Computed values

Calculations on Pt2Ni3CuAl6 (Amm2) with DFT-PBEsol yield a density of states within about 0.4 eV of the Fermi level of 0.328 states/eV per atom.

Calculations on a neutral Te vacancy (5-fold site) in La4Te7 (Cmm2) (33-atom cell) with DFT-PBEsol (remark: doubtful: it relaxed to a cell whose proportions differ from the given one's by over 8%) yield a density of states within about 0.4 eV of the Fermi level of 0.294 states/eV per atom.

Calculations on Al substituting for Si in A15 W3Si (Pm-3n) (1 in 8) with r2SCAN-L yield a density of states within about 0.4 eV of the Fermi level of 0.434 states/eV per atom.

Calculations on a nitrogen dopant on an oxygen site in cubic Pt3NaO4 (Pm-3n) (1/16 substitution) with DFT-PBEsol yield a density of states within about 0.4 eV of the Fermi level of 0.293 states/eV per atom.

With HSE12, we obtain for a neutral W-on-Nb antisite (site 3 of 3) in a sheet of Nb3WSe8 (36-atom cell) a density of states within about 0.4 eV of the Fermi level of 0.214 states/eV per atom.

With DFT-r2SCAN, we obtain for a neutral In vacancy in HfMnInS3 (Cmcm) (36-atom cell) (remark: not the ground state) a density of states within about 0.4 eV of the Fermi level of 0.236 states/eV per atom, a spin polarisation near the Fermi level of -92.32 %, a net spin moment of the cell of 25 μB and a largest spin moment on one atom of 3.943 μB.

Calculations on a zinc dopant on a palladium site (next to 12 Cu) in triclinic Cu7Pd3 (P-1) (1/9 substitution) with DFT-r2SCAN yield a density of states within about 0.4 eV of the Fermi level of 0.308 states/eV per atom.

Calculations on a platinum dopant on a copper site in monoclinic Cu3Ni2Mg (C2/m) (1/18 substitution) with optB86b-vdW yield a density of states within about 0.4 eV of the Fermi level of 0.654 states/eV per atom.

Calculations on monoclinic AlBa2Te4 (P2_1/m) with AM05 (remark: doubtful: the k-points may have missed a band edge, or a crossing of bands) yield a density of states within about 0.4 eV of the Fermi level of 0.049 states/eV per atom.

Calculations on Cl substituting for As (8-fold site) in WAs2 (C2/m) (1 in 24) with DFT-HSE06 yield a density of states within about 0.4 eV of the Fermi level of 0.285 states/eV per atom.

Calculations on orthorhombic FeV3N (Cmcm) with AM05 yield a density of states within about 0.4 eV of the Fermi level of 0.957 states/eV per atom.

With DFT-r2SCAN, we obtain for monoclinic BiSc4SbS2 (C2/c) a density of states within about 0.4 eV of the Fermi level of 0.479 states/eV per atom and an energy of mixing from Sc2SbS and Sc2BiS in the Pmmn structure of 1.522 meV/atom.

With HISS, we obtain for Ce substituting for Ti (6-fold site) in TiO (P-62m) (16.7% Ce) (remark: doubtful: the average over energy may be far from the value at the Fermi level itself, and can even change the other way) a density of states within about 0.4 eV of the Fermi level of 0.076 states/eV per atom.

Calculations on Ni substituting for Pt (next to 6 Ag and 6 Pt) in Pt7Ag2 (P-31m) (1 in 21) with OFR2 yield a density of states within about 0.4 eV of the Fermi level of 1.141 states/eV per atom, a net spin moment of the cell of 0.000 μB and a largest spin moment on one atom of 0.000 μB.

Calculations on a zinc dopant on a nickel site (site 2 of 3) in orthorhombic Ni5Fe3 (Cmmm) (1/20 substitution) with DFT-r2SCAN yield a density of states within about 0.4 eV of the Fermi level of 0.645 states/eV per atom, a spin polarisation near the Fermi level of -57.97 %, a net spin moment of the cell of 47.56 μB and a largest spin moment on one atom of 3.015 μB.

Calculations on tetragonal AuPtMg2Ba (I4mm) with DFT-r2SCAN yield a density of states within about 0.4 eV of the Fermi level of 0.395 states/eV per atom.

With DFT-r2SCAN, we obtain for orthorhombic PtPd4Co4Fe (Pmm2) a density of states within about 0.4 eV of the Fermi level of 0.796 states/eV per atom, a spin polarisation near the Fermi level of -64.78 % and a largest spin moment on one atom of 3.221 μB.

With OFR2, we obtain for monoclinic Ir2La5 (C2/c) a density of states within about 0.4 eV of the Fermi level of 1.106 states/eV per atom.

Calculations on triclinic Nb2Ti2C3 (P-1) with DFT-PBEsol yield a density of states within about 0.4 eV of the Fermi level of 0.391 states/eV per atom.

Calculations on a neutral tungsten antisite on the molybdenum site (next to 4 Mo and 4 W) in orthorhombic Mo3W2Nb (Cmmm) (36 atoms per supercell) with DFT-HSE06 yield a density of states within about 0.4 eV of the Fermi level of 0.344 states/eV per atom.

With DFT (LDA), we obtain for monoclinic V2TiHfO8 (Pm) a density of states within about 0.4 eV of the Fermi level of 0.262 states/eV per atom, a spin polarisation near the Fermi level of 64.79 % and a largest spin moment on one atom of 0.978 μB.

Calculations on a neutral O interstitial in UO2 (Fm-3m) (24-atom cell) with DFT-PBEsol (remark: doubtful) yield a density of states within about 0.4 eV of the Fermi level of 1.403 states/eV per atom and a spin polarisation near the Fermi level of 87.94 %.

With DFT-r2SCAN, we obtain for Zn substituting for Ga (site 2 of 2) in Sc9Ga3O2 (P-3m1) (1 in 6) a density of states within about 0.4 eV of the Fermi level of 0.821 states/eV per atom.

Calculations on a mercury dopant on an aluminum site in B2 AlFe (with 12.5% mercury) with DFT-r2SCAN (remark: doubtful: the cells may be in different spin or electronic states, so their differences needn't come from the stated change) yield a density of states within about 0.4 eV of the Fermi level of 1.076 states/eV per atom and a spin polarisation near the Fermi level of -71.89 %.